Ba3MnN3 [P6_3/m] / PBEsol+DMFT / maximum dynamically screened moment of a d shell in the paramagnetic state: 1.307 μ_B / largest instantaneous d-shell magnetic moment: 2.091 μ_B
HfTa4Nb2C7 [C2/m], neutral carbon monovacancy (next to 2 Nb and 4 Ta), simulation box of 28 atoms / PBEsol+DMFT / maximum dynamically screened moment of a d shell in the paramagnetic state: 0.074 μ_B / largest instantaneous d-shell magnetic moment: 1.670 μ_B
Fe2CoSnN [P4/mmm] / PBEsol+DMFT / maximum dynamically screened moment of a d shell in the paramagnetic state: 1.080 μ_B / largest instantaneous d-shell magnetic moment: 1.988 μ_B
FeRhSe2 [P-4m2], tellurium on the selenium site, 25% Te doping / PBEsol+DMFT / maximum dynamically screened moment of a d shell in the paramagnetic state: 0.791 μ_B / largest instantaneous d-shell magnetic moment: 2.102 μ_B
gamma-dinickel orthosilicate, palladium on the nickel site, 1 of 8 replaced / PBEsol+DMFT / maximum dynamically screened moment of a d shell in the paramagnetic state: 1.884 μ_B / largest instantaneous d-shell magnetic moment: 1.914 μ_B
Rh3Co3Al2 [Pm] / PBEsol+DMFT / maximum dynamically screened moment of a d shell in the paramagnetic state: 1.439 μ_B / largest instantaneous d-shell magnetic moment: 1.849 μ_B / quasiparticle mass enhancement factor m*/mb: 3.544
Hf2Ir2CoNiAl2 [P-4m2] / PBEsol+DMFT / maximum dynamically screened moment of a d shell in the paramagnetic state: 0.736 μ_B / largest instantaneous d-shell magnetic moment: 1.530 μ_B
Ag2NiCr2Se6 [C2/m], neutral nickel-on-chromium antisite defect, simulation box of 33 atoms / PBEsol+DMFT / maximum dynamically screened moment of a d shell in the paramagnetic state: 3.290 μ_B / largest instantaneous d-shell magnetic moment: 3.505 μ_B
Mn4Co3Ni [P4/mmm], (110) surface, 6.0 Å film / PBEsol+DMFT / maximum dynamically screened moment of a d shell in the paramagnetic state: 3.740 μ_B / largest instantaneous d-shell magnetic moment: 3.853 μ_B
KAg2FeV2O8 [P-3], neutral potassium-on-silver antisite defect, simulation box of 42 atoms / PBEsol+DMFT (remark: not the ground state) / maximum dynamically screened moment of a d shell in the paramagnetic state: 4.644 μ_B / largest instantaneous d-shell magnetic moment: 4.681 μ_B
TaW2Mo (110) [Fm-3m], 4.5 Å thin film / PBEsol+DMFT / maximum dynamically screened moment of a d shell in the paramagnetic state: 0.000 μ_B / largest instantaneous d-shell magnetic moment: 1.747 μ_B / quasiparticle mass enhancement factor m*/mb: 1.020
chromium diboride [R-3m] / PBEsol+DMFT / maximum dynamically screened moment of a d shell in the paramagnetic state: 0.150 μ_B / largest instantaneous d-shell magnetic moment: 1.855 μ_B / quasiparticle mass enhancement factor m*/mb: 1.211